## CaPb2F6 (space group P-3m1)
r²SCAN results
density: 6.54 g/cm³
cohesive energy: 4.54 eV/atom

## LiBeSi (space group P-6m2)
r²SCAN results
density: 1.91 g/cm³
energy above competing phases: 94 meV/atom
cohesive energy: 3.40 eV/atom
states at Fermi level: 0.17 per eV per atom

## delafossite silver ferrite (space group R-3m, #166)
r²SCAN results
density: 6.57 g/cm³
energy above competing phases: -6 meV/atom
cohesive energy: 4.42 eV/atom
experimental value: density 6.39 g/cm³ (delafossite, single crystal, Berman balance in toluene)

## TaTiBaKO6 (space group R3m, #160)
r²SCAN results
density: 6.47 g/cm³
energy above competing phases: 12 meV/atom
cohesive energy: 6.41 eV/atom